{"formula": "NbHfGe4", "sg": "F222", "xc": "PBE+rVV10L", "remark": "doubtful: it includes the strain energy of another functional's geometry", "formation energy per atom [eV per atom]": -0.43}
{"formula": "NbZrPb2O6", "sg": "R3m", "xc": "DFT (PBEsol)", "mass per unit volume [g/cm³]": 8.340, "average nearest-neighbour interatomic distance [Å]": 2.131, "unit-cell edge length a [Å]": 5.776, "unit-cell edge length c [Å]": 14.36, "⟨d⟩ from the Nb site to its 6 NNs [Å]": 2.011}
{"formula": "SnZrPb2O6", "sg": "P4/mmm", "xc": "SevenNet-l3i5 (machine-learned potential)", "remark": "without LO-TO splitting", "highest Γ-point phonon frequency [1/cm]": 712}
{"formula": "RuHfSr3O7", "sg": "I4mm", "xc": "DFT (PBE)", "remark": "doubtful", "net spin moment [μ_B/atom]": 0.18}